Crystal; Space group; Case; Theory; Result
GaP–GaAs alloy (24% GaAs) doped with Be to 10^17.25 cm⁻³, grown at 800 °C, anion share 0.4 and a hydrogen partial pressure of 10^−1 bar, with a post-growth anneal at 550 °C; -; -; HSE (33% exact exchange) with charged-cell correction; acceptor ionization energy 0.0347 eV
LaRe3B2; P6/mmm; (10-11) surface; DFT-PBE; surface energy γ 1.89 J m⁻²
PtBa; Cmcm, no. 63; -; DFT-PBE; E_f -0.75 eV/atom
In2Pt3(0001) slab; P63/mmc, no. 194; -; DFT-PBE; surface energy γ 0.89 J m⁻²